Task: estimate the r2SCAN result for Mg<sub>3</sub>Pt<sub>2</sub>AuGa<sub>3</sub> (space group P-62m, No. 189).
Answer: mean Mg Bader volume 5.8 Å^3, mean Pt Bader volume 29.3 Å^3, mean Au Bader volume 26.0 Å^3 and mean Ga Bader volume 16.8 Å^3

Q: What does r2SCAN give for PtZn2 (space group Cmcm)?
A: The mean Pt Bader volume is 19.7 Å^3 and the mean Zn Bader volume is 11.3 Å^3.

Q: What does r2SCAN give for Ba<sub>3</sub>Ca<sub>2</sub>Au<sub>2</sub> (space group C2/m, No. 12)?
A: The mean Ba Bader volume is 37.0 Å^3, the mean Ca Bader volume is 32.7 Å^3 and the mean Au Bader volume is 52.7 Å^3.

Task: estimate the r2SCAN result for Zr<sub>2</sub>GeAs<sub>3</sub> (space group P-4m2, No. 115).
Answer: mean Zr Bader volume 13.8 Å^3, mean Ge Bader volume 18.4 Å^3 and mean As Bader volume 22.8 Å^3

Task: estimate the r2SCAN result for Ta<sub>14</sub>NbAl (space group Cmmm, No. 65).
Answer: mean Ta Bader volume 18.1 Å^3, mean Nb Bader volume 17.0 Å^3 and mean Al Bader volume 15.0 Å^3

Task: estimate the r2SCAN result for Li2TiF6 (space group P42/mnm).
Answer: mean Li Bader volume 3.0 Å^3, mean Ti Bader volume 6.5 Å^3 and mean F Bader volume 13.7 Å^3

Task: estimate the r2SCAN result for Zn(OH)F (space group Pnma, No. 62).
Answer: mean Zn Bader volume 8.9 Å^3, mean O Bader volume 13.6 Å^3, mean H Bader volume 1.9 Å^3 and mean F Bader volume 13.0 Å^3

Task: estimate the r2SCAN result for ZrMn2Al5 (space group I4/mmm).
Answer: mean Zr Bader volume 16.4 Å^3, mean Mn Bader volume 16.6 Å^3 and mean Al Bader volume 14.6 Å^3

Q: What does r2SCAN+rVV10 give for RbBaInBr6 (space group P-31c)?
A: The mean Rb Bader volume is 29.4 Å^3, the mean Ba Bader volume is 29.4 Å^3, the mean In Bader volume is 15.1 Å^3 and the mean Br Bader volume is 43.4 Å^3.

Q: What does r2SCAN give for Na<sub>2</sub>SiS<sub>3</sub> (space group P2<sub>1</sub>/c, No. 14)?
A: The mean Na Bader volume is 10.1 Å^3, the mean Si Bader volume is 5.8 Å^3 and the mean S Bader volume is 36.7 Å^3.

Q: What does r2SCAN give for YTiSn (space group P4/nmm, No. 129)?
A: The mean Y Bader volume is 18.1 Å^3, the mean Ti Bader volume is 16.1 Å^3 and the mean Sn Bader volume is 38.4 Å^3.

Task: estimate the r2SCAN result for B2 LuAu (space group Pm-3m, No. 221).
Answer: mean Lu Bader volume 14.8 Å^3 and mean Au Bader volume 28.2 Å^3

Task: estimate the r2SCAN+rVV10 result for C<sub>15</sub>H<sub>12</sub>ClN<sub>3</sub>O<sub>4</sub> (space group Cc, No. 9).
Answer: mean C Bader volume 9.5 Å^3, mean H Bader volume 5.7 Å^3, mean O Bader volume 16.1 Å^3, mean N Bader volume 11.5 Å^3 and mean Cl Bader volume 28.8 Å^3

Task: estimate the r2SCAN result for URhSi (space group Pnma, No. 62).
Answer: mean U Bader volume 20.1 Å^3, mean Rh Bader volume 18.7 Å^3 and mean Si Bader volume 15.3 Å^3

Task: estimate the r2SCAN result for Mg<sub>5</sub>Sn<sub>2</sub> (space group Cmcm, No. 63).
Answer: mean Mg Bader volume 11.0 Å^3 and mean Sn Bader volume 55.6 Å^3

Q: What does r2SCAN+rVV10 give for HfNCl (space group R-3m, No. 166)?
A: The mean Hf Bader volume is 10.9 Å^3, the mean N Bader volume is 12.8 Å^3 and the mean Cl Bader volume is 27.0 Å^3.